Calculations on Mo4AuGeC2 (space group P-6m2) (-1.6% uniaxial strain along [11-20]) with MS0 yield a density of states within about 0.2 eV of the Fermi level of 0.543 states/eV per atom.
With r²SCAN, we obtain for MgAl2SnO6 (space group P-3m1) (at 6 GPa) an onset of strong absorption (10 per μm) of 5.702 eV, a reflectance at 589 nm of 9.280 %, a refractive index at 589 nm of 1.873, an extinction coefficient at 589 nm of 0.068, a refractive index at 193 nm of 2.009 and an extinction coefficient at 193 nm of 0.266.
With MACE-MPA-0 (machine-learned potential), we obtain for Pb₃Sn₃S₄Se₂ (space group No. 156) (remark: without LO-TO splitting) a top optical phonon of 238 cm-1.
Calculations on Hg5Cu3 (space group P4/mmm) with HSE (remark: doubtful: it relaxed to a cell whose proportions differ from the given one's by over 8%) yield a calculated band gap of 0.0 eV.